Calculated properties

GaN(0001) with three Cl for every four top Ga atoms, one impact of a neutral 35 eV Ar atom, normal impact, in-plane distance from the aim point 1.42 Å for Cl (height 1.8 Å) and 0.16 Å for Ga (depth 0.1 Å), sample at 0 K, depths referenced to the topmost host atom, negative outward
functional: r²SCAN molecular dynamics
remark: one trajectory, not a mean
projectile d_NN (t = 1 fs): 3.67 angstrom
projectile d_NN (t = 6 fs): 3.08 angstrom
projectile d_NN (t = 11 fs): 2.53 angstrom
projectile d_NN (t = 16.2 fs): 2.06 angstrom
projectile d_NN (t = 21.7 fs): 1.83 angstrom
projectile d_NN (t = 28 fs): 2.07 angstrom